BH2I(a) → BH2(a) + I(a) on the Mo(111) facet by harmonic transition-state theory on r2SCAN+rVV10//rev-vdW-DF2 (remark: the same calculation in rev-vdW-DF2 missed its lab check on barriers; no saddle was found on the path) -> log10 of the forward rate constant in s⁻¹ (200 °C) 12.8, log10 of the forward rate constant in s⁻¹ (300 °C) 13.0, log10 of the forward rate constant in s⁻¹ (400 °C) 13.1, log10 of the reaction probability per collision from the gas (300 °C) 0.0
the reaction AlH2Cl* → AlHCl* + H* on Al-terminated NiAl(100) by harmonic transition-state theory on r2SCAN+rVV10//rev-vdW-DF2 (remark: the same calculation in rev-vdW-DF2 missed its lab check on barriers) -> log10 of the forward rate constant in s⁻¹ (200 °C) 8.4, log10 of the forward rate constant in s⁻¹ (300 °C) 9.3, log10 of the forward rate constant in s⁻¹ (400 °C) 9.9, log10 of the backward rate constant in s⁻¹ (300 °C, per site at unit coverages) 7.7, log10 of the reaction probability per collision from the gas (300 °C) 0.0
N2H4* → NH2NH* + H* on Rh(211) precovered with 5.6 Cl/nm², lateral cell area: 1.07 nm² by harmonic transition-state theory on rev-vdW-DF2 (remark: this method missed its lab check on clean surfaces' barriers; the layer rearranges into a higher form than its reference, and a lower one may exist) -> log10 of the forward rate constant in s⁻¹ (200 °C) 4.2, log10 of the forward rate constant in s⁻¹ (300 °C) 5.8, log10 of the forward rate constant in s⁻¹ (400 °C) 6.9, log10 of the backward rate constant in s⁻¹ (300 °C, per site at unit coverages) 6.3
elementary step Si3H8* → SiH3SiH2* + SiH3* over Ni/Si-terminated NiSi(111) at an iPr-dad precoverage of 0.6 per nm², 1.54 nm² cell, iPr-dad: 1,4-diisopropyl-1,4-diazabutadiene by harmonic transition-state theory on r2SCAN+rVV10//rev-vdW-DF2 (remark: the same calculation in rev-vdW-DF2 missed its lab check on clean surfaces' barriers; an adsorbed state may be short-lived; a lower path, on which other bonds change too, may exist) -> log10 of the forward rate constant in s⁻¹ (200 °C) 8.2, log10 of the forward rate constant in s⁻¹ (300 °C) 8.6, log10 of the forward rate constant in s⁻¹ (400 °C) 8.9
the reaction Ru(cymene)(chd)* → Ru(cyclo[CH2CHCHCHCHCH])(cymene)* + H* on Ru(10-15) precovered with 0.6 cymene per nm², 1.69 nm² cell, chd: 1,3-cyclohexadiene, cymene: p-cymene by harmonic transition-state theory on RPBE//rev-vdW-DF2 (remark: an adsorbate's ring lies on the surface, and has nearly left its metal; it may split as it lands; the barrier may be far too high, as the path may not begin at the reactant's lowest pose; the layer rearranges into a higher form than its reference, and a lower one may exist; the search may have missed a lower arrangement of the layer; may be too fast, as any rise to the separated fragments isn't counted) -> log10 of the forward rate constant in s⁻¹ (200 °C) 6.0, log10 of the forward rate constant in s⁻¹ (300 °C) 7.3, log10 of the forward rate constant in s⁻¹ (400 °C) 8.3
SiH2F2* scission to SiH2F* + F* on Si-terminated ZrSi2 (021) (axis convention c < a < b) by harmonic transition-state theory on optB88-vdW//rev-vdW-DF2 (remark: the same calculation in rev-vdW-DF2 missed its lab check on barriers; DFT didn't follow the whole path) -> log10 of the forward rate constant in s⁻¹ (200 °C) 8.3, log10 of the forward rate constant in s⁻¹ (300 °C) 8.9, log10 of the forward rate constant in s⁻¹ (400 °C) 9.3, log10 of the backward rate constant in s⁻¹ (300 °C, per site at unit coverages) 2.4, log10 of the reaction probability per collision from the gas (300 °C) -4.2
the reaction Hf(HI)(NH)I2* → Hf(NH)I2* + HI* on Hf/N-terminated HfN(100) by harmonic transition-state theory on r2SCAN+rVV10//rev-vdW-DF2 (remark: the same calculation in rev-vdW-DF2 missed its lab check on barriers; freeing the products takes more than this barrier; a reactant or product has no intact minimum) -> log10 of the forward rate constant in s⁻¹ (200 °C) 10.5, log10 of the forward rate constant in s⁻¹ (300 °C) 10.9, log10 of the forward rate constant in s⁻¹ (400 °C) 11.2
the reaction CH3C(O)CHC(CH2)O* → CH2C(O)CHC(CH2)O* + H* on Ir(100) by harmonic transition-state theory on optB88-vdW//rev-vdW-DF2 (remark: the same calculation in rev-vdW-DF2 missed its lab check on barriers) -> log10 of the forward rate constant in s⁻¹ (200 °C) 7.3, log10 of the forward rate constant in s⁻¹ (300 °C) 8.4, log10 of the forward rate constant in s⁻¹ (400 °C) 9.1, log10 of the backward rate constant in s⁻¹ (300 °C, per site at unit coverages) 3.6
surface reaction Al(CH3)3Br* + ZrBr3* → Al(CH3)2Br* + Zr(CH3)Br3* on Al-terminated D0_23-ZrAl3(110) by harmonic transition-state theory on rev-vdW-DF2 (remark: this method missed its lab check on barriers; the saddle is only one stage's, and another may be higher; DFT didn't follow the whole path) -> log10 of the forward rate constant in s⁻¹ (200 °C, per site at unit coverages) 9.0, log10 of the forward rate constant in s⁻¹ (300 °C, per site at unit coverages) 9.3, log10 of the forward rate constant in s⁻¹ (400 °C, per site at unit coverages) 9.6, log10 of the backward rate constant in s⁻¹ (300 °C, per site at unit coverages) 2.4
the reaction CF2C(O)CC(CF2)O* → CF2C(O)CC(CF)O* + F* on Al/Cu-terminated η2-CuAl(001) (axes b < c < a) by harmonic transition-state theory on r2SCAN+rVV10//rev-vdW-DF2 (remark: the same calculation in rev-vdW-DF2 missed its lab check on barriers; the saddle has no imaginary mode on a rigid slab) -> log10 of the forward rate constant in s⁻¹ (200 °C) 9.0, log10 of the forward rate constant in s⁻¹ (300 °C) 9.5, log10 of the forward rate constant in s⁻¹ (400 °C) 9.9, log10 of the backward rate constant in s⁻¹ (300 °C, per site at unit coverages) -4.4
Ni(CH3N(CH2)CH2CH(CH3)O)* → Ni* + CH3N(CH2)CH2CH(CH3)O* on Ni(111) by harmonic transition-state theory on r2SCAN+rVV10//rev-vdW-DF2 (remark: the same calculation in rev-vdW-DF2 missed its lab check on barriers; DFT didn't follow the whole path) -> log10 of the forward rate constant in s⁻¹ (200 °C) 6.3, log10 of the forward rate constant in s⁻¹ (300 °C) 7.2, log10 of the forward rate constant in s⁻¹ (400 °C) 7.9, log10 of the backward rate constant in s⁻¹ (300 °C, per site at unit coverages) 9.7
the reaction SiN(CH3)2* → N(CH3)2* + Si* on Ru/Si-terminated CsCl-type RuSi(110) precovered with 6.2 C per nm², 0.97 nm² cell by harmonic transition-state theory on r2SCAN+rVV10//rev-vdW-DF2 (remark: the same calculation in rev-vdW-DF2 missed its lab check on clean surfaces' barriers; the surface itself rearranges; the layer rearranges into a higher form than its reference, and a lower one may exist; an adsorbed state may be short-lived; the saddle has no imaginary mode on a rigid slab; may include a further rebuilding of the surface; the barrier may be too low, as DFT didn't follow the whole path; the saddle is mainly another motion than the bond's breaking) -> log10 of the forward rate constant in s⁻¹ (200 °C) 1.4, log10 of the forward rate constant in s⁻¹ (300 °C) 3.3, log10 of the forward rate constant in s⁻¹ (400 °C) 4.7
N2_ad → 2 N_ad on Pt(111) by harmonic transition-state theory on optB88-vdW//rev-vdW-DF2 (remark: the same calculation in rev-vdW-DF2 missed its lab check on barriers) -> log10 of the forward rate constant in s⁻¹ (200 °C) -21.9, log10 of the forward rate constant in s⁻¹ (300 °C) -16.0, log10 of the forward rate constant in s⁻¹ (400 °C) -11.9, log10 of the backward rate constant in s⁻¹ (300 °C, per site at unit coverages) -7.7, log10 of the reaction probability per collision from the gas (300 °C) -29.2
reaction Co(iPr-dad)2* → Co(iPr-dad)* + iPr-dad* on Si-terminated CoSi2(111) precovered with 2.0 N(CH3)2 per nm², 1.49 nm² cell, iPr-dad: 1,4-diisopropyl-1,4-diazabutadiene by harmonic transition-state theory on r2SCAN+rVV10//rev-vdW-DF2 (remark: the same calculation in rev-vdW-DF2 missed its lab check on clean surfaces' barriers; the barrier may be too high, as the path starts above the reactants' lowest state; DFT didn't follow the whole path; may be too fast, as any rise to the separated fragments isn't counted) -> log10 of the forward rate constant in s⁻¹ (200 °C) -9.6, log10 of the forward rate constant in s⁻¹ (300 °C) -6.3, log10 of the forward rate constant in s⁻¹ (400 °C) -3.9, log10 of the reaction probability per collision from the gas (300 °C, if the layer doesn't block it) -16.1
the reaction Co(Me-amd)2* → Co(Me-amd)* + Me-amd* on Co/Si-terminated CoSi(100) precovered with 14.1 Si per nm², 1.56 nm² cell, Me-amd: N,N'-dimethylacetamidinate by harmonic transition-state theory on RPBE//rev-vdW-DF2 (remark: the surface itself rearranges; the barrier may be far too high, as the path may not begin at the reactant's lowest pose; the saddle is mainly another motion than the bond's breaking; may be too fast, as any rise to the separated fragments isn't counted; DFT didn't follow the whole path) -> log10 of the forward rate constant in s⁻¹ (200 °C) -9.7, log10 of the forward rate constant in s⁻¹ (300 °C) -6.0, log10 of the forward rate constant in s⁻¹ (400 °C) -3.5
bond-breaking step CH3NH* → CH3* + NH* on the Mo/Si-terminated (110) slab of tetragonal MoSi2 by harmonic transition-state theory on optB88-vdW//rev-vdW-DF2 (remark: the same calculation in rev-vdW-DF2 missed its lab check on barriers) -> log10 of the forward rate constant in s⁻¹ (200 °C) -2.6, log10 of the forward rate constant in s⁻¹ (300 °C) 0.2, log10 of the forward rate constant in s⁻¹ (400 °C) 2.2, log10 of the backward rate constant in s⁻¹ (300 °C, per site at unit coverages) -5.6
loss of one N atom from adsorbed CH2N to the Al/Ru-terminated RuAl(110) surface, leaving CH2* and N* by harmonic transition-state theory on rev-vdW-DF2 (remark: this method missed its lab check on barriers) -> log10 of the forward rate constant in s⁻¹ (200 °C) -3.7, log10 of the forward rate constant in s⁻¹ (300 °C) -0.7, log10 of the forward rate constant in s⁻¹ (400 °C) 1.4, log10 of the backward rate constant in s⁻¹ (300 °C, per site at unit coverages) -1.8
reaction Sc(acac)3* → Sc(acac)2* + acac* on Al/Sc-terminated Al3Sc(111) precovered with 1.5 acac per nm², 2.03 nm² cell, acac: acetylacetonate by harmonic transition-state theory on optB88-vdW//rev-vdW-DF2 (remark: the same calculation in rev-vdW-DF2 missed its lab check on clean surfaces' barriers; the saddle has no imaginary mode on a rigid slab; DFT didn't follow the whole path; may be too fast, as any rise to the separated fragments isn't counted) -> log10 of the forward rate constant in s⁻¹ (200 °C) 2.8, log10 of the forward rate constant in s⁻¹ (300 °C) 4.6, log10 of the forward rate constant in s⁻¹ (400 °C) 5.9, log10 of the reaction probability per collision from the gas (300 °C, if the layer doesn't block it) 0.0
splitting of chemisorbed HCO into adsorbed CO and a hydrogen adatom on Al-terminated Ni2Al3(10-11) by harmonic transition-state theory on rev-vdW-DF2 (remark: this method missed its lab check on barriers; a much lower path may exist) -> log10 of the forward rate constant in s⁻¹ (200 °C) -2.5, log10 of the forward rate constant in s⁻¹ (300 °C) 0.5, log10 of the forward rate constant in s⁻¹ (400 °C) 2.7, log10 of the backward rate constant in s⁻¹ (300 °C, per site at unit coverages) 7.8
COOH* → CO2* + H* step on the (101) face of Al/Cu-terminated θ-CuAl2 by harmonic transition-state theory on RPBE//rev-vdW-DF2 -> log10 of the forward rate constant in s⁻¹ (200 °C) 4.7, log10 of the forward rate constant in s⁻¹ (300 °C) 6.1, log10 of the forward rate constant in s⁻¹ (400 °C) 7.2, log10 of the backward rate constant in s⁻¹ (300 °C, per site at unit coverages) 4.6
W((CH3)3CN)* → W* + (CH3)3CN* on W(110) by harmonic transition-state theory on RPBE//rev-vdW-DF2 (remark: a bond is so stretched that an adsorbate may be little more than its pieces; a ligand is bound by another atom than usual) -> log10 of the forward rate constant in s⁻¹ (200 °C) 5.0, log10 of the forward rate constant in s⁻¹ (300 °C) 6.4, log10 of the forward rate constant in s⁻¹ (400 °C) 7.3
reaction Hf(N(CH3)2)2(Cp)* → Hf(N(CH3)2)(Cp)* + N(CH3)2* on Si-terminated HfSi(210) (axes b < c < a) by harmonic transition-state theory on r2SCAN+rVV10//rev-vdW-DF2 (remark: the same calculation in rev-vdW-DF2 missed its lab check on barriers) -> log10 of the forward rate constant in s⁻¹ (200 °C) 0.9, log10 of the forward rate constant in s⁻¹ (300 °C) 3.2, log10 of the forward rate constant in s⁻¹ (400 °C) 4.7, log10 of the backward rate constant in s⁻¹ (300 °C, per site at unit coverages) 5.4
dissociation step Mo(NH2)(CO)5(ad) → Mo(NH2)(CO)4(ad) + CO(ad) on β-Mo2N(001) with mixed Mo/N termination by harmonic transition-state theory on RPBE//rev-vdW-DF2 (remark: only an estimate, as no saddle converged) -> log10 of the forward rate constant in s⁻¹ (200 °C) 11.7, log10 of the forward rate constant in s⁻¹ (300 °C) 11.9, log10 of the forward rate constant in s⁻¹ (400 °C) 12.0